{"formula": "wurtzite aluminium nitride", "case": "(S_N–Li_Al) defect complex, charge +1, spin 1, about Cs symmetry, nucleus: Al with 4 N at 1.87 to 1.89 Å, 1.89 Å from the atom with the most spin, mean of 4 alike", "xc": "PBEsol on HSE06 geometries", "remark": "the isotropic part lacks core polarization", "isotropic ²⁷Al HFCC [MHz]": -10.8, "²⁷Al dipolar hyperfine coupling b (A_∥ = a_iso + 2b) [MHz]": 0.35}
{"formula": "alpha-Al2O3", "sg": "R-3c", "case": "Ta on Al's site, charge -3, spin 1/2, about C1 symmetry, nucleus: Al with 5 O at 1.82 to 2.10 Å, 2.52 Å from the atom with the most spin", "xc": "r2SCAN on HSE06 geometries", "remark": "this charge is never the stable one; the isotropic part lacks core polarization", "isotropic ²⁷Al HFCC [MHz]": 84.4, "²⁷Al dipolar hyperfine coupling b (A_∥ = a_iso + 2b) [MHz]": 6.03}